DFT results

Calculations on the band of the C-C stretch of CH bonded to two C (mixed with the bend of CH bonded to two C; the 3rd highest in wavenumber of 4 such; one mode per cell) at the reacting site after the step O-H* + SiPh(OMe)3 → O-SiPh(OMe)2* + MeOH on amorphous SiO2 with 4.1 OH per nm² (1.5 nm² cell) with r2SCAN+rVV10 (remark: one small patch, and a learned potential made the glass; the product may have lower forms) yield a mean length of the stretching bonds of 1.400 Å, a Cartesian force constant between the bond's two atoms (along the bond) of 30.6 eV/Å² and a share of the named motion in the band of 63 %.
With rev-vdW-DF2, we obtain for the band of the symmetric C-H stretch of CH2 bonded to C and Zn (one mode per cell) at the reacting site after the step O-SiMe3* + ZnEt2 → O-ZnEt* + SiMe3Et (earlier: SiMe3(NMe2) binds at O-H and loses NMe2 as HNMe2) on OH-terminated α-Al2O3(0001) with 15.3 bridging OH nm⁻² (1.4 nm² per periodic cell) (remark: the product may have lower forms) a mean length of the stretching bonds of 1.104 Å.
With rev-vdW-DF2, we obtain for the band of the Ga-O stretch of OH bonded to Ga (the lower in wavenumber of 2 such; one mode per cell) at the reacting site before the step O-GaMe2* + H2O → O-GaMe(OH)* + CH4 (earlier: GaMe3 binds at O-H and loses Me as CH4) on amorphous InGaZnO4 surface model (OH coverage = 6.9 nm⁻²) (1.2 nm² per periodic cell) (remark: one small patch, and a learned potential made the glass) a mean length of the stretching bonds of 1.837 Å.
Calculations on the band of the Ge-N stretch of N bonded to two C and Ge (mixed with the motion of the slab's own bonds; the lower in wavenumber of 2 such; one mode per cell) at the reacting site after the step Hf(NEtMe)4 → Hf(NEtMe)3* + NEtMe* on clean (100) face of germanium with p(2×2)-ordered buckled dimers (1.3 nm² per periodic cell) with rev-vdW-DF2 (remark: the product may have lower forms) yield a mean length of the stretching bonds of 1.889 Å.
With rev-vdW-DF2, we obtain for the band of the Si-N stretch of NH bonded to Mo and Si (mixed with the Mo-N stretch of NH bonded to Mo and Si; the lower in wavenumber of 2 such; one mode per cell) at the reacting site after the step N-H* + MoO2Cl2 → N-MoO2Cl* + HCl on Si(100)-(2×1) with coadsorbed NH2 and H (one pair per dimer, all NH2 along one edge of the dimer row) (1.2 nm² per periodic cell) (remark: the product may have lower forms) a mean length of the stretching bonds of 1.786 Å.
Calculations on the band of the Si-N stretch of NH2 bonded to Si (mixed with the motion of the slab's own bonds; 6 modes per cell) on amorphous Si3N4 surface terminated with 4.3 NH2 and 4.3 NH groups per nm² (1.2 nm² per periodic cell) with r2SCAN+rVV10 (remark: one small patch, and a learned potential made the glass) yield a mean length of the stretching bonds of 1.730 Å, a Cartesian force constant between the bond's two atoms (along the bond) of 20.0 eV/Å² and a share of the named motion in the band of 65 %.
With rev-vdW-DF2, we obtain for the band of the Si-O stretch of OH bonded to Mo and Si (2 modes per cell) at the reacting site after the step O-H* + MoO2Cl2 → O-MoO2Cl* + HCl on 4H-SiC(0001), with one OH on each top Si atom (1.0 nm² cell) (remark: an idealized termination; the product may have lower forms) a mean length of the stretching bonds of 1.694 Å.
Calculations on the band of the symmetric Ru-O stretch of O bonded to two Ru (one mode per cell) at the reacting site after the step RuO4 → RuO3* + O* on adsorbate-free Ru(0001) (1.0 nm² per periodic cell) with rev-vdW-DF2 (remark: the product may have lower forms) yield a mean length of the stretching bonds of 1.879 Å.
With rev-vdW-DF2, we obtain for the band of the S-C stretch of CH2 bonded to C and S (one mode per cell) at the reacting site after the step EtSH → SEt* + H* (EtSH dissociates at a bond to H) on adsorbate-free Mo(110) (1.1 nm² per periodic cell) (remark: the product may have lower forms) a mean length of the stretching bonds of 1.862 Å.
Calculations on the band of the Mo-Cl stretch of Cl bonded to Mo (mixed with the La-O stretch of O bonded to La and Mo; one mode per cell) at the reacting site after the step MoO2Cl2 → MoO2Cl* + Cl* on bare hexagonal-structure La2O3(0001) slab (1.2 nm² per periodic cell) with r2SCAN+rVV10 (remark: the product may have lower forms) yield a mean length of the stretching bonds of 2.288 Å, a Cartesian force constant between the bond's two atoms (along the bond) of 12.1 eV/Å² and a share of the named motion in the band of 78 %.
With r2SCAN+rVV10, we obtain for the band of the antisymmetric Pt-C stretch of CH3 bonded to Pt (one mode per cell) at the reacting site after the step Pt(MeCp)Me3 → Pt(MeCp)Me2* + Me* on bare Ir(111) (1.0 nm² cell) (remark: other bonds also changed, which the equation doesn't show; the product may have lower forms) a mean length of the stretching bonds of 2.087 Å and a Cartesian force constant between the bond's two atoms (along the bond) of 8.3 eV/Å².
Calculations on the band of the Hf-Cl stretch of Cl bonded to Hf (the lower in wavenumber of 2 such; one mode per cell) at the reacting site after the step N-H* + HfCl4 → N-HfCl3* + HCl on aminated monoclinic HfO2(001), with 3.8 bridging NH2 and 3.8 bridging OH per nm² (1.1 nm² cell) with DFT (PBEsol) (remark: the product may have lower forms) yield a mean length of the stretching bonds of 2.393 Å.